Computed values

1. tetragonal MoGeSi(100) slab (I4mm, tetragonal), 6.5 Å thin film: GGA-PBE (remark: doubtful: it includes the strain energy of another functional's geometry) specific surface energy 2.28 J/m²
2. tetragonal SnO2(110) slab (I-42d, tetragonal), 10.3 Å thin film: SevenNet-0 (machine-learned potential) specific surface energy 0.32 J/m²
3. tetragonal Co2ZrSi2(100) slab (I4/mmm, tetragonal), 7.4 Å thin film: PET-OMat-S (machine-learned potential) specific surface energy 2.42 J/m²
4. WC-type TaN(11-20) slab, 7.3 Å thin film: LDA (remark: doubtful: it includes the strain energy of another functional's geometry) specific surface energy 3.87 J/m²
5. orthorhombic MgZnO2(010) slab (Cmmm, orthorhombic), 11.8 Å thin film: PBE+D3 specific surface energy 3.49 J/m²
6. monoclinic Co3Ni2(001) slab (C2/m, monoclinic), 7.7 Å thin film: MEAM (force field) specific surface energy 2.14 J/m²
7. hexagonal LaYAl6(11-20) slab (P-6m2, hexagonal), 16.1 Å thin film: r²SCAN (remark: doubtful: it includes the strain energy of another functional's geometry) specific surface energy 1.21 J/m²
8. tetragonal SnSiO4(001) slab (P-421m, tetragonal), 11.9 Å thin film: r2SCAN+D3(BJ)-ATM (remark: doubtful: it includes the strain energy of another functional's geometry) specific surface energy 2.92 J/m²